Calculated properties

formula; system; theory; remark; enthalpy at 298 K relative to the separated reactants [kJ/mol]
intermediate minimum on the potential energy surface for the gas-phase ligand exchange MoO2Br2 + AlH(CH3)2 → MoH(O)2Br + Al(CH3)2Br; on the singlet surface, new bonds made with the old ones still present; ωB97M-V//ωB97X-D3(BJ); not checked against measurements; -98.7
pre-reaction complex of the gas-phase insertion Si2H6 + SiH2 → Si3H8; singlet state; PBE0-D3(BJ)//ωB97X-D3(BJ); not checked against measurements; -78.3
exit-channel complex of the gas-phase NiCl2 + SiH3 → NiCl + SiH3Cl abstraction; doublet state; r²SCAN-D4//ωB97X-D3(BJ); not checked against measurements; -195.1
intermediate in the gas-phase oxidative addition of H2 to IrCl3 to give IrH2Cl3; triplet spin state, new bonds formed and old bonds not yet broken; ωB97M-V//ωB97X-D3(BJ); "not checked against measurements; strong spin-orbit coupling is left out"; -57.5
Hf(CH3O)3(CH3)···Al(CH3O)(CH3)2 product complex formed by gas-phase ligand exchange between Hf(CH3O)4 and Al(CH3)3; singlet state; PW6B95-D3(BJ)//ωB97X-D3(BJ); not checked against measurements; -172.5
the product complex of the gas-phase ligand exchange HfI4 + Si2H6 → HfHI3 + SiH3SiH2I; singlet; PBE0-D3(BJ)//ωB97X-D3(BJ); not checked against measurements; 59.7
the reactant complex of the gas-phase reaction Si(CH3)3(N(CH3)2) + Si(NH2)(OSiH3)3 → Si(CH3)3(NH2) + Si(OSiH3)3(N(CH3)2); "singlet; second reactant: a molecular model of an amino group on oxide; surface modeled: silicon oxynitride"; PW6B95-D3(BJ)//ωB97X-D3(BJ); not checked against measurements; -29.7
reactant complex of the gas-phase ligand exchange Ir(C2H4)2Cp + Al(CH3)3 → Ir(C2H4)2(CH3) + Al(CH3)2Cp; singlet state; r²SCAN-D4//ωB97X-D3(BJ); not checked against measurements; -46.2